Calculated properties

PET-OMat-S (machine-learned potential) run on Li2CaLa3Co3Cu3 (C2) (remark: doubtful: the cell and its end members may not have kept one structure) finished: energy of mixing from CaLaCoCu and LiLaCoCu in the Amm2 structure = 6.906 meV/atom